First-principles data

1. HgSSeZn (Pmm2, #25), biaxially strained by +1.5% in the (001) plane: PBEsol volume per atom 24.0 Å³ per atom
2. CdZnSe2 (P-4m2): PBE+D4 volume per atom 25.8 Å³ per atom
3. Cr₉Na₂O₁₉ (C2/m, #12): PBE+U volume per atom 11.3 Å³ per atom
4. As₂BaMn₂ (I4/mmm, #139): PET-OMat-S (machine-learned potential) (remark: not the ground state) volume per atom 20.2 Å³ per atom